Formula & System & Method & Remark & E_b (positive if bound) vs. interstitial H 5.8 Å into amorphous InGaZnO4, E_F at the conduction band minimum of amorphous InGaZnO4 [eV] \\
\hline
Mg_Ga with added H near the a-HfO2/a-InGaZnO4 interface & 3.1 Å into the amorphous InGaZnO4 from interface 1 & HSE06 & one site in one model; includes a wider rearrangement of the stack; not checked against measurements & 0.38 \\